When PbRbPS4 (Pnma) is calculated with r²SCAN+rVV10, the mean electron effective mass is 0.81 electron masses.